formula & space group & system & functional & result \\
\hline
Ga$_2$Te$_5$ & I4/m, tetragonal & ε$_{biax}$ = -1.2% in the (001) plane & r²SCAN & lowest zone-centre optic mode frequency (negative when imaginary) 64.34 cm^-1; lattice thermal conductivity at room temperature, averaged over x, y and z 3.110 W/m-K; lattice thermal conductivity perpendicular to the c axis at room temperature 2.510 W/m-K; c-axis κ$_{lat}$ at room temperature 4.308 W/m-K; average lattice thermal conductivity of the isotopically pure crystal at room temperature 3.166 W/m-K \\
galena (PbS) & Fm$\bar{3}$m, cubic & ε$_{biax}$ = -1% in the (111) plane & WC & lowest zone-centre optic mode frequency (negative when imaginary) 89.05 cm^-1 \\
HgSnSe$_2$ & P4/mmm, tetragonal & - & SevenNet-l3i5 (machine-learned potential) & lowest zone-centre optic mode frequency (negative when imaginary) -55.88 cm^-1 \\
AlGa$_3$N$_3$Sb & Cm, monoclinic & - & r²SCAN & lowest zone-centre optic mode frequency (negative when imaginary) 68.24 cm^-1 \\
PbAgO2 & P4/mmm & - & HSE & lowest zone-centre optic mode frequency (negative when imaginary) -134.7 cm^-1 \\
B$_3$N$_2$P & P3m1, trigonal & - & GFN1-xTB (tight binding) & lowest zone-centre optic mode frequency (negative when imaginary) 238.1 cm^-1 \\
TaNbP$_2$ & Pmm2, orthorhombic & - & r²SCAN & lowest zone-centre optic mode frequency (negative when imaginary) 83.11 cm^-1 \\
HfS$_3$ & P2$_1$/m, monoclinic & - & MACE-MPA-0+D3(BJ) (machine-learned potential) & lowest zone-centre optic mode frequency (negative when imaginary) 65.48 cm^-1 \\
SrLaAg$_2$As$_2$ & P$\bar{3}$m1, trigonal & - & PET-MAD-S 1.6 (machine-learned potential) & lowest zone-centre optic mode frequency (negative when imaginary) 67.25 cm^-1 \\
YbNi$_4$Cd & F$\bar{4}$3m, cubic & ε$_{biax}$ = -2% in the (111) plane & r²SCAN & lowest zone-centre optic mode frequency (negative when imaginary) 126.4 cm^-1 \\
CaLa$_2$Ga$_3$ & P4/mmm, tetragonal & uniaxial strain ε = +2.4% along [001] & GGA-PBEsol & lowest zone-centre optic mode frequency (negative when imaginary) 58.80 cm^-1 \\
Zr$_2$Cu$_3$Ga & R$\bar{3}$m, rhombohedral & - & PET-OMat-S (machine-learned potential) & lowest zone-centre optic mode frequency (negative when imaginary) 100.8 cm^-1 \\